MS1 predicts that FeCo4Ni4 in I4/mmm (remark: doubtful: it includes the strain energy of another functional's geometry) has an E_f of -0.04 eV atom⁻¹.

AM05 gives Ni₃Pt₄Ir in I4/mmm a net magnetization of 0.28 μB per atom.

SCAN gives K₂SCl₄Br₂ in I4/mmm a CBM effective mass of 0.51 m_e.

WC predicts that Na3LaAs2 in P-3m1 has a median of the optical transition energies of 2.726 eV.